First-principles data

tetragonal Ba3Yb2O5Cl2 in I4/mmm, tetragonal / r²SCAN / Bader volume averaged over Ba sites: 24.7 Å^3 / Bader volume averaged over Yb sites: 12.3 Å^3 / Bader volume averaged over O sites: 15.3 Å^3 / Bader volume averaged over Cl sites: 30.5 Å^3
triclinic Bi3O2(AsO4)2 in P-1, triclinic / r²SCAN / Bader volume averaged over Bi sites: 17.5 Å^3 / Bader volume averaged over As sites: 7.7 Å^3 / Bader volume averaged over O sites: 14.2 Å^3